First-principles data

According to rev-vdW-DF2, OH adsorbed on Ni(111) (0.85 nm² cell) (remark: at best metastable in rev-vdW-DF2) has a work function of the adsorbate-covered surface at 14.2 per nm² of 5.18 eV, a q_Bader per adsorbate (average, 14.2 nm⁻²) of -0.47 e, a work function of the adsorbate-covered surface at 15.3 per nm² of 4.97 eV and a q_Bader per adsorbate (average, 15.3 nm⁻²) of -0.48 e.